Computed values

- HfCuSn (P6_3/mmc): PBEsol average volume per atom 18 Å³/atom